## NiCuSb2 (P-3m1), (11-20) surface, 6.1 Å film
r2SCAN results
mean distance to the nearest neighbour: 2.542 Å
distance between the film's outermost nuclei: 4.161 Å
shortest distance between two atoms: 2.495 Å

## 4H-ZnS (#186), Sn replacing S (site 1 of 2), 1 in 16
TASK results
remark: doubtful: the moment doesn't fit the electron count, so bands are partly filled on this k-mesh
net spin moment of the cell: 0.875 μB
largest spin moment on one atom: 0.197 μB

## CaAuAgIn (#216)
optB88-vdW results
remark: doubtful: it includes the strain energy of another functional's geometry
formation energy: -0.51 eV per atom

## Ca4PdAg (P4/mcc), (101) surface, 9.5 Å film
HSE06 results
theoretical band gap: 0.00 eV